First-principles data

MgSbF5 (space group P21/c), (010) surface by r2SCAN → ionization energy 5.89 eV